Simulation summary

When TiO2 in its anatase form ((100)-oriented film under -3% biaxial strain, space group Imma) is calculated with LDA (remark: not checked against measurements; its symmetry isn't settled), the strain energy relative to the stress-free cell is 67.7 meV per formula unit and the mean in-plane stress (positive if tensile) is -11.9 GPa.